DFT results

Formula, Space group, Case, Functional, Remark, Result
Pd2AuTe6, P-31m, "neutral H interstitial, 27-atom cell", DFT-HSE06, "doubtful: the cells may differ in a second way, such as a distortion that only some of them made, so their differences needn't come from the stated change", electronic density of states near the Fermi level (within about 0.4 eV) 0.413 states/eV per atom
Sc₂Ag₃, I4/mmm, -, r2SCAN+SOC, -, electronic density of states near the Fermi level (within about 0.4 eV) 0.630 states/eV per atom
Hf₆TiN₇, R3̄, "neutral missing nitrogen atom (next to 6 Hf), supercell of 28 atoms", DFT-PBEsol, -, electronic density of states near the Fermi level (within about 0.4 eV) 0.347 states/eV per atom
Ca₅Pd₂Ge, Fmmm, "neutral missing calcium atom (site 1 of 3), supercell of 32 atoms", DFT-r2SCAN, -, electronic density of states near the Fermi level (within about 0.4 eV) 0.458 states/eV per atom
Ca2Pt3NiGe4, P-4m2, "neutral Ge vacancy (site 2 of 3), 30-atom cell", DFT-HSE06, -, electronic density of states near the Fermi level (within about 0.4 eV) 0.428 states/eV per atom
rock-salt zirconium carbide, -, -, rev-vdW-DF2, -, electronic density of states near the Fermi level (within about 0.4 eV) 0.158 states/eV per atom
Hf₃Ta₂NbN₆, P3m1, "nitrogen-site oxygen (site 4 of 6), site fraction 1/24", DFT-HSE06, -, electronic density of states near the Fermi level (within about 0.4 eV) 0.233 states/eV per atom
Zr₆Ni₂Si₅Ge, P1, distant pair, HSE12s, -, electronic density of states near the Fermi level (within about 0.4 eV) 0.368 states/eV per atom
A15 Mo3Si, Pm-3n, "Cu substituting for Si, 1 in 8", DFT-PBEsol, -, electronic density of states near the Fermi level (within about 0.4 eV) 0.471 states/eV per atom
Fe₂Pd₄SeS₃, Cm, -, DFT-HSE06, -, electronic density of states near the Fermi level (within about 0.4 eV) 0.252 states/eV per atom
Ag₂PdSn, P6̄m2, "palladium-site cadmium, site fraction 1/9", DFT-PBEsol, doubtful, electronic density of states near the Fermi level (within about 0.4 eV) 0.458 states/eV per atom
ZrAuZn₄, P6/mmm, "zirconium-site hafnium, site fraction 1/6", DFT-PBEsol, -, electronic density of states near the Fermi level (within about 0.4 eV) 0.386 states/eV per atom
Ca2InBi5, I4/mmm, "neutral Ca-on-In antisite, 32-atom cell", GAM, -, electronic density of states near the Fermi level (within about 0.4 eV) 0.536 states/eV per atom
L12 TiCo3, Pm-3m, "Re substituting for Co, 8.33% Re", N12, -, electronic density of states near the Fermi level (within about 0.4 eV) 1.175 states/eV per atom; total magnetization of the cell 0.046 Bohr magnetons; highest spin magnetic moment among all atomic sites 0.016 Bohr magnetons
TiHfTaSe₆, P3m1, "neutral tantalum interstitial, supercell of 36 atoms", r2SCAN-L, -, electronic density of states near the Fermi level (within about 0.4 eV) 0.444 states/eV per atom
YScAgZn, F4̄3m, "zinc-site magnesium, site fraction 1/8", DFT-PBEsol, -, electronic density of states near the Fermi level (within about 0.4 eV) 0.984 states/eV per atom
Mg₂Ga, P6̄2c, "magnesium-site tin (13-fold site), 8.33% Sn-doped", DFT-HSE06, -, electronic density of states near the Fermi level (within about 0.4 eV) 0.283 states/eV per atom
Zr₂TiIn, P4/mmm, "zirconium-site niobium, site fraction 1/16", r2SCAN+SOC, -, electronic density of states near the Fermi level (within about 0.4 eV) 1.055 states/eV per atom
rock-salt indium phosphide, -, "indium-site tungsten, site fraction 1/16", r2SCAN+rVV10, -, electronic density of states near the Fermi level (within about 0.4 eV) 0.342 states/eV per atom
TaRh₂Zn, I4/mmm, "rhodium-site platinum, site fraction 1/16", DFT-HSE06, -, electronic density of states near the Fermi level (within about 0.4 eV) 0.261 states/eV per atom
Au7Al3, P63mc, "In substituting for Al, 1 in 12", DFT-r2SCAN, -, electronic density of states near the Fermi level (within about 0.4 eV) 0.267 states/eV per atom
RuNi₃Si₈, Fmmm, "silicon-site gallium, site fraction 1/16", DFT-HSE06, -, electronic density of states near the Fermi level (within about 0.4 eV) 0.186 states/eV per atom
InGa4As2Sb3, R3m, -, DFT-HSE06, -, electronic density of states near the Fermi level (within about 0.4 eV) 0.024 states/eV per atom
Ni₆InSb, P6̄m2, -, rMS-RPBEl, -, electronic density of states near the Fermi level (within about 0.4 eV) 0.911 states/eV per atom
ScAu₄Zn₂Al, R3̄m, -, AM05, -, electronic density of states near the Fermi level (within about 0.4 eV) 0.377 states/eV per atom
A15 Mo3Sn, Pm-3n, -, DFT-HSE06, -, electronic density of states near the Fermi level (within about 0.4 eV) 0.454 states/eV per atom
NbWS3Te, Pm, "neutral S vacancy (site 3 of 3), 36-atom cell", HSE06+D3(BJ), -, electronic density of states near the Fermi level (within about 0.4 eV) 0.279 states/eV per atom
WNi₂, Immm, "neutral missing nickel atom, supercell of 27 atoms", DFT-PBEsol, -, electronic density of states near the Fermi level (within about 0.4 eV) 0.639 states/eV per atom
IrCoCu₂Al₆, P3m1, -, vdW-DF, -, electronic density of states near the Fermi level (within about 0.4 eV) 0.283 states/eV per atom
V₄Au₂CN, P3̄m1, "carbon-site silicon, site fraction 1/4", DFT-PBEsol, -, electronic density of states near the Fermi level (within about 0.4 eV) 0.728 states/eV per atom
WSn₃S₄Se₄, R3m, "sulfur-site chlorine (next to 3 Sn), site fraction 1/8", DFT-r2SCAN, "doubtful: the average over energy may be far from the value at the Fermi level itself, and can even change the other way", electronic density of states near the Fermi level (within about 0.4 eV) 0.327 states/eV per atom
WCrCo2, P4/mmm, "neutral Cr vacancy, 32-atom cell", HISS, -, electronic density of states near the Fermi level (within about 0.4 eV) 0.460 states/eV per atom